| compound | symmetry | system | functional | remark | result |
|---|---|---|---|---|---|
| cyclo[C(CH$_{2}$CH$_{3}$)(O)CHCHCHCHCH]* → cyclo[C(CH$_{2}$CH$_{3}$)(O)CHCCHCHCH]* + H* on Ru(0001) | - | - | optB88-vdW//rev-vdW-DF2 | the same calculation in rev-vdW-DF2 missed its lab check | transition-state energy relative to the adsorbed reactant 0.90 eV |
| a-InGaZnO (In:Ga:Zn = 2:2:1) | - | In atom (bonded to 5 O; 3.69 Å from the defect) at interstitial H (charge +1; as a hydroxyl; nearest metals Ga at 2.4 Å, Ga at 2.4 Å, In at 2.9 Å, In at 3.1 Å and Ga at 3.1 Å) | HSE06 on r2SCAN geometries | such values missed their lab check, which had only other elements; a learned potential made the glass | ¹¹⁵In quadrupolar coupling constant C_Q 207 MHz |
| gas-phase reaction YCl3(OH2) → YCl3 + H2O | - | - | a collision-limit estimate on ωB97M-V//PBE0-D3(BJ) | not checked against measurements | upper-bound log10 k(p→∞) at 200 °C, with k in s⁻¹ 3.6; upper-bound log10 k(p→∞) at 300 °C, with k in s⁻¹ 5.8; upper-bound log10 k(p→∞) at 400 °C, with k in s⁻¹ 7.3 |
| α-cristobalite SiO2(101) with 4.9 NH2 per nm² | - | etch step (*O)3Si(NH2) + HF(g) + NH3(g) → (*O)2SiF(NH2) + *OH + NH3(g) (HF breaking the Si-O back bond, with NH3 as the proton's relay), lateral cell size: 1.63 nm² | r2SCAN+rVV10 | the surface is metastable, as it has a lower form | highest occupied level of the slab relative to the vacuum level before reaction -5.93 eV; lowest unoccupied orbital energy of the initial slab on the absolute vacuum scale -0.50 eV; highest occupied energy level of the slab relative to vacuum after the reaction step and removal of any gaseous product -5.93 eV; lowest unoccupied eigenvalue of the reacted slab, referenced to the vacuum level, with no gas-phase products present -0.69 eV |
| decomposition of adsorbed COOH to adsorbed CO and adsorbed OH on the Ni(111) surface | - | - | harmonic transition-state theory on optB88-vdW//rev-vdW-DF2 | the same calculation in rev-vdW-DF2 missed its lab check on barriers | log10(k$_{f}$/s⁻¹) at 200 °C 9.8; log10(k$_{f}$/s⁻¹) at 300 °C 10.4; log10(k$_{f}$/s⁻¹) at 400 °C 10.9; log10 of the site-normalized backward rate constant in s⁻¹ at unit coverages, 300 °C 0.5 |
| Si | - | pair made of a substitutional nitrogen dopant and a substitutional zinc dopant, charge 0, spin 1/2, about Cs symmetry, nucleus: Si with 4 Si at 2.35 to 2.36 Å, 3.84 Å from the atom with the most spin, mean of 2 alike | r2SCAN on HSE06 geometries | the isotropic part lacks core polarization | isotropic HFCC of ²⁹Si -7.31 MHz; ²⁹Si anisotropic hyperfine parameter b (with A∥ = a + 2b) -2.50 MHz |
| gas-phase DEA reaction WHCl$_{4}$ + e⁻ → WHCl$_{3}$⁻ + Cl | - | - | ωB97M-V//ωB97X-D3(BJ) | not checked against measurements | thermochemical onset at 0 K 0.87 eV |
| a shorted capacitor of wurtzite GaN (0001) between Ti-ended TiN(111) electrodes | - | 8 cation planes thick, rock-salt TiN strained to fit the film, abrupt single-domain model | PBEsol in Quantum ESPRESSO on r2SCAN+rVV10 geometries | the same calculation in HSE06 missed its lab check; the electrode is strained by up to 6.6%; carriers spilled into the film in r2SCAN+rVV10, so barriers and fields reflect a pinned band edge, not the interface; in GaN, electron barriers came out too high and hole barriers too low | n-type Schottky barrier with polarisation pointing away from the interface -0.10 eV; n-type Schottky barrier with polarisation pointing towards the interface 0.46 eV; Φ$_{p}$ (P pointing away from the interface) 2.02 eV; hole barrier Φ$_{h}$ at the interface with positive bound polarization charge 1.46 eV |
| MgSiO$_{3}$ in the amorphous state | - | reaction Mg-O + H2O → Mg-OH + H-O of one molecule with one Mg-O bond, lowest identified by screening such bonds | r2SCAN+rVV10 | this method missed its lab check on reaction energies; a learned potential made the glass; the search is unsure in glasses with a metal; the attacked bond doesn't fully break | ΔE$_{rxn}$ (vs. free molecule + empty glass, negative = favourable) -1.14 eV |
| amorphous TiO$_{2}$ with 4.1×10¹⁴ OH/cm² | - | reaction MoCl5 → MoCl4* + Cl* at a full inhibitor layer of 3-hexyne (bound by hexyne + H* → C6H11*; 2.7 per nm²), A = 1.46 nm², P = 10 Pa | transition-state theory on rev-vdW-DF2//r2SCAN+rVV10 | not checked against measurements; from a constrained structure, not a true saddle; one patch of a glass that a learned potential made; the product can fall back, so it assumes a further step that takes 1 s; with estimated vibrations | log10 of the net turnover frequency in s⁻¹ at 250 °C, neglecting competing reactions -9.8; log10 of the net turnover frequency in s⁻¹ at 400 °C, neglecting competing reactions -10.7; log10 of the net turnover frequency in s⁻¹ at 550 °C, neglecting competing reactions -11.3 |
| the reaction H2* → 2 H* on Mo(321) precovered with 5.4 SiCl per nm² | - | 1.11 nm² cell | r2SCAN+rVV10//rev-vdW-DF2 | the same calculation in rev-vdW-DF2 missed its lab check on clean surfaces' barriers; an adsorbed state may be short-lived; the layer is metastable | reverse E$_{a}$ relative to isolated adsorbed products 1.13 eV |
| gas-phase dissociative electron attachment e⁻ + LaH(vinyl)2 → LaH(vinyl) + C2H3⁻ | - | - | CCSD(T)//ωB97X-D3(BJ) | not checked against measurements | thermochemical onset at 0 K 2.70 eV |
| bare Cu(111) surface | - | ordered monolayer of the carboxylic acid C11H5F17O2 (R-COOH → RCOO* + ½ H2, R = 1H,1H,2H,2H-perfluorodecyl) | rev-vdW-DF2 | not checked against measurements; a small difference, which magnifies errors | energy change per molecule added on taking the packing density from 2.60 to 3.04 per nm² (negative if energy is released) -2.0 eV; energy change per molecule added on taking the packing density from 3.04 to 3.64 per nm² (negative if energy is released) -1.4 eV |
| gas-phase reaction SbMe2F → SbMe2 + F | - | - | PBE0-D3(BJ) | - | d$_{reactant}$(Sb-F), leaving ligand 1.931 Å; total Wiberg-Mayer bond order to the leaving ligand 0.60; relaxed force constant of the bond that breaks 339 N/m; sum of Bader atomic charges over the leaving ligand in the reactant -0.74 e; vertical bond dissociation energy, electronic energy only 452 kJ/mol |
| a-InGaO (In:Ga = 1:1) | - | Ga atom (bonded to 4 O; 3.97 Å from the defect) at an O vacancy holding two H (charge 0; as two H on metals; the missing O was bonded to 1 In and 2 Ga; nearest metals Ga at 1.9 Å, Ga at 2.0 Å, In at 2.2 Å, In at 3.2 Å and Ga at 3.2 Å) | LAK on r2SCAN geometries | such values missed their lab check; a learned potential made the glass; the sign means little, as η is near 1 | ⁷¹Ga quadrupolar coupling constant C_Q 28.3 MHz |
| gas-phase reaction Ta(NtBu)(NEtMe)3 + H2O → Ta(NtBu)(NEtMe)2(OH) + HNEtMe | - | - | PBE0-D3(BJ) | not checked against measurements; the reactants first form a complex; the barrier from the reactants' complex may be much higher | one-step enthalpic barrier at 298 K, measured from the isolated reactants -11.3 kJ/mol; entropy change from separated reactants to the transition state of one step (298 K, 1 bar) -167 J/(mol K) |
| cleavage of bromine from surface-bound SiH$_{2}$Br$_{2}$, with SiH$_{2}$Br and Br both staying adsorbed, on NbSi$_{2}$(10$\bar{1}$2) terminated by silicon | - | - | r2SCAN+rVV10//rev-vdW-DF2 | the same calculation in rev-vdW-DF2 missed its lab check; it probably has a faster way to split | transition-state energy relative to the adsorbed reactant 0.10 eV; apparent activation barrier, referenced to the gas-phase reactant -0.94 eV |
| aqueous cleavage of the Ga-O bond of Ga(OH)2(H2O)-OSi(OH)3 (a cluster model of a silicate of Ga) by acid hydrolysis with H3O⁺ | - | hydrolysis reaction, 3 additional explicit waters, etchant concentration 1 mol/L | PBE0-D3(BJ)/SMD//B3LYP-D4 | this method missed its lab check; includes the metal's uptake of water; the metal may hold too few waters; forms with a further bridge, which can be much lower, were left out | G$_{rel}$ of the reactant complex (RC) at 25 °C, with the infinitely separated reactants set to zero -15.0 kJ/mol; relative Gibbs free energy of the Ga–O cleavage TS at 25 °C (separated reactants = 0) 18.9 kJ/mol; Gibbs energy ΔG of the post-reactive complex relative to the reactants at infinite separation (25 °C) 1.7 kJ/mol |
| Al$_{2}$Ti | Cmmm | V_Al-V_Ti divacancy, with b the longer of the a and b axes | RPBE + transition-state theory with r2SCAN vibrations | the same calculation in r2SCAN missed its lab check on diffusion in compounds; a lower path may exist | lg D of the migrating defect in the [010] direction (b axis), D in cm² s⁻¹, 300 °C -14.1 |
| O interstitial in 1:3:6 (In:Ga:Zn) amorphous In-Ga-Zn oxide | - | at a site where it rests at charge 0 as a peroxide ion, with O bonded to Ga at 2.25 Å, In at 2.27 Å, and O bonded to Ga at 1.92 Å, Zn at 2.03 Å, Zn at 2.27 Å, Fermi level at the conduction band minimum, against ½O2 | HISS | a learned potential made the glass; not checked against measurements, and a related check on crystals missed; one site in one model | E$_{form}$, charge state 0 0.80 eV; E$_{form}$, charge state -2 -2.03 eV |
| surface reaction Ir(CH$_{2}$CHCH$_{2}$)$_{3}$* → Ir(CH$_{2}$CHCH$_{2}$)$_{2}$(CH$_{2}$CHCH)* + H* on the Si-terminated IrSi(011) surface (axes b < a < c) | - | - | r2SCAN+rVV10//rev-vdW-DF2 | this method puts whole depositions too far uphill | ΔE$_{rxn}$ (species adsorbed separately) -1.40 eV |
| NH$_{2}$/NH$_{3}$-terminated AlN(0001), with NH$_{2}$ on 3/4 and NH$_{3}$ on 1/4 of the topmost Al atoms | - | reaction N-H* + Ru(acac)3 → N-Ru(acac)2* + Hacac (Ru(acac)3 = tris(acetylacetonato)ruthenium), A = 1.00 nm², P = 10 Pa | transition-state theory on optB88-vdW//r2SCAN+rVV10 | r2SCAN+rVV10 missed its lab check on sticking probabilities; a higher saddle may lie on the way; crowded by its periodic images; the polar slab has an unscreened field | Arrhenius activation energy of the reaction from the adsorbed state at 250 °C 1.08 eV; log k (base 10, k in s⁻¹) for the surface reaction from the adsorbed state at 250 °C 1.5; log10 of the back-reaction rate constant in s⁻¹ at 250 °C 11.0; decadic logarithm of the reaction probability per incident molecule at 250 °C -9.1 |
| gaseous AlH3 | - | name: aluminium trihydride | CCSD(T)//ωB97X-D3(BJ) | not checked against measurements | electron affinity at the fixed neutral geometry 0.17 eV; EA (adiabatic) 0.37 eV; first VDE of the corresponding monoanion 0.92 eV |
| I⁻ + GeH$_{2}$I⁺ ion-pair channel of gas-phase GeH$_{2}$I$_{2}$ under electron impact | - | - | PBE0-D3(BJ)//ωB97X-D3(BJ) | not checked against measurements | thermochemical onset at 0 K 7.47 eV |
| dissociation of adsorbed SiH into adsorbed H and Si on W(110) | - | - | rev-vdW-DF2 | not checked against measurements | ΔE$_{rxn}$ (species adsorbed separately) -0.34 eV |
| the reaction CH2* + O* → CH* + OH* on Rh(111) | - | - | r2SCAN+rVV10//rev-vdW-DF2 | not checked against measurements; the slab's lower magnetic state isn't used | ΔE$_{rxn}$ (species adsorbed separately) -0.37 eV |
| wurtzite ZnO containing 50 at.% magnesium relative to total cations | - | (0001) film, +1% epitaxial strain, one Zn$_{24}$Mg$_{24}$O$_{48}$ SQS supercell | r2SCAN+rVV10 | - | Q$_{Bader}$(Zn), mean 1.27 e; Q$_{Bader}$(Mg), mean 1.73 e; Q$_{Bader}$(O), mean -1.50 e |
| Fe-doped antipolar orthorhombic Pbca ZrO$_{2}$ with 12.5% Fe on the cation sites and 3.12% charge-compensating O vacancies on the O sites | - | 0 GPa, Zr$_{28}$Fe$_{4}$O$_{62}$ quasirandom supercell, single configuration | r2SCAN+rVV10 | not checked against measurements | relative energy with respect to the ferroelectric Pca2_1 phase 6.0 meV per formula unit |
| LaAlO$_{3}$ in the amorphous state | - | reaction La-O + H2O → La-OH + H-O of one molecule with one La-O bond, one La–O bond (2.5 Å, chosen for a low saddle-point energy), La under attack 6-fold coordinated by O, leaving O shared by 1 Al and 3 La at 91°, 111° and 141° to the bond | rev-vdW-DF2 on r2SCAN+rVV10 geometries | barely checked against measurements; a learned potential made the glass; other bonds change too; probably about 0.2 eV too low, to judge by coupled cluster on molecules; the search is unsure in glasses with a metal; next to no barrier is left with zero-point energy; the attacked bond doesn't fully break | transition-state energy above the molecule's lowest state beside the bond 0.03 eV |
| conversion of adsorbed NH$_{2}$ and adsorbed oxygen into adsorbed NH and adsorbed OH on Ir(111) | - | - | harmonic transition-state theory on r2SCAN+rVV10//rev-vdW-DF2 | the same calculation in rev-vdW-DF2 missed its lab check on barriers | log10(k$_{f}$/s⁻¹) at 200 °C, per site at unit coverages 2.2; log10(k$_{f}$/s⁻¹) at 300 °C, per site at unit coverages 4.1; log10(k$_{f}$/s⁻¹) at 400 °C, per site at unit coverages 5.4; log10 of the site-normalized backward rate constant in s⁻¹ at unit coverages, 300 °C 3.9 |
| a-InGaZnO (In:Ga:Zn = 2:1:1) | - | O atom (bonded to 2 In and 2 Zn; 2.57 Å from the defect) at an O vacancy holding one H (charge -1; as H on metal; the missing O was bonded to 1 In, 1 Ga and 2 Zn; nearest metals In at 1.8 Å, Zn at 2.0 Å, Zn at 2.3 Å, Ga at 2.7 Å and Ga at 3.5 Å) | LAK on r2SCAN geometries | such values missed their lab check; a learned potential made the glass; it may ionize in a larger cell; metals trap two of the electrons, and in HSE06 such forms are almost never as stable as charge +1 | ¹⁷O quadrupole coupling C_Q (eQV_zz/h) 2.11 MHz |
| gas-phase dissociation SnHMe2 → SnHMe + CH3 | - | - | r2SCAN-D4//ωB97X-D3(BJ) | not checked against measurements | BDE at 0 K 1.67 eV |